r2SCAN+rVV10 gives TaIrO5 (space group Pmma, #51) a calculated density of 9.24 g cm⁻³, a cohesive energy Ec of 6.26 eV atom⁻¹ and a density of states at the Fermi level of 0.21 per eV per atom.
r2SCAN+rVV10 predicts that WCu3As4 (space group P-3m1) (no spin) has a theoretical band gap of 0.0 eV.
r²SCAN gives Rh5SrGe3 (space group P63/m, #176) (spin-restricted) a calculated density of 9.31 g cm⁻³, a cohesive energy Ec of 5.17 eV atom⁻¹ and a density of states at the Fermi level of 0.465 per eV per atom.
r²SCAN predicts that a Co3Fe5Hf2Sc2(20-23) slab (space group P-6m2, #187) has a specific surface energy of 2.4 J m-2.
r²SCAN gives NbCo2SrN3 (space group P4/nmm, #129) a calculated density of 5.97 g cm⁻³, an energy relative to the most stable decomposition products of 173 meV/atom, a cohesive energy Ec of 5.17 eV atom⁻¹ and a density of states at the Fermi level of 0.38 per eV per atom.
r²SCAN gives HfCr2GeSe6 (space group Fdd2, #43) a rigidity modulus of 35 GPa and an elastic modulus of 84 GPa.
r2SCAN+rVV10 predicts that Mn4BaCs2P4 (space group I4/mmm, #139) has a net magnetic moment μ of 0.0 μB per atom.
r²SCAN predicts that VCrCoCaSe6 (space group P1, #1) (remark: the magnetic order is undecided) has a net magnetic moment μ of 0.5 μB per atom.
r²SCAN predicts that In3GdO6 (space group I212121, #24) has a largest site-resolved magnetic moment of 6.83 μ_B, a magnetic polarization J of 0.00 T and a min(E_non-FM) − EFM of -2 meV per magnetic atom.
r2SCAN+rVV10 gives an AlCdCuTe3(0 1 0) slab (space group Cm, #8) an IP of 5.1 eV.
HSE predicts that Mn4SrRb2P4 (space group I4/mmm, #139) has a theoretical lowest direct bandgap of 1.48 eV.
r²SCAN predicts that NbCo2Si (space group P21/m, #11) (remark: the magnetic order is undecided) has a net magnetic moment μ of 0.5 μB per atom.
r2SCAN+rVV10 gives Ni2CoP (space group Pnma, #62) a largest site-resolved magnetic moment of 1.51 μ_B, a magnetic polarization J of 0.46 T, an abs((N_↑ − N_↓)/(N_↑ + N_↓)) at EF of 1 % and a min(E_non-FM) − EFM of 7 meV per magnetic atom.
r²SCAN gives TiCuSrS3 (space group Cmcm, #63) (remark: the magnetic order is undecided) a net magnetic moment μ of 0.0 μB per atom.
r2SCAN+rVV10 predicts that YCu5S4 (space group Pna21) has a mean atomic volume of 17 Å³ per atom.
r²SCAN gives a Fe4LiN4(1 3 0) slab (space group I4/m, #87) an electron work function of 4.3 eV.